Simulation summary

Crystal  Space group  System  Method  Result
4H-silicon carbide  -  uniaxial strain ∥ [0001]: +1%  Vashishta (force field)  energy relative to the unstrained cell 1.190 meV/atom; uniaxial stress, positive in tension 3.736 GPa
FePt$_{2}$Ni$_{9}$  P4/mmm  +1% biaxial strain parallel to (110)  CHGNet 0.3.0 (machine-learned potential)  energy relative to the unstrained cell 1.714 meV/atom; mean in-plane stress, positive in tension 2.260 GPa
Pb$_{2}$Sn$_{4}$SSe$_{5}$  Cm  uniaxial strain ∥ [001]: -1%  MACE-MPA-0 (machine-learned potential)  energy relative to the unstrained cell 0.319 meV/atom; uniaxial stress, positive in tension -0.361 GPa
rock-salt lutetium monosulfide  Fm$\bar{3}$m  -1% biaxial strain parallel to (110)  DFT (PBEsol)  energy relative to the unstrained cell 2.172 meV/atom; mean in-plane stress, positive in tension -1.921 GPa
FeMoPBi  P3m1  strained +3.38% in shear between [0001] and [1$\bar{1}$00]  MACE-MPA-0 (machine-learned potential)  energy relative to the unstrained cell 1.714 meV/atom; shear stress 0.861 GPa
Ba2Sn  Pnma  +4.5% uniaxial strain along [001], other dimensions held  MACE-MPA-0 (machine-learned potential)  energy relative to the unstrained cell 8.722 meV/atom; uniaxial stress, positive in tension 1.353 GPa
zirconia  Pca2$_{1}$  +1% biaxial strain parallel to (001)  rigid-ion Morse (force field)  energy relative to the unstrained cell 4.340 meV/atom; mean in-plane stress, positive in tension 6.015 GPa
Bi1 Cs2 I6 Na1  Fm-3m, #225  under biaxial strain of -1.5% in the (111) plane  DFT (PBE)  energy relative to the unstrained cell 1.183 meV/atom; mean in-plane stress, positive in tension -0.248 GPa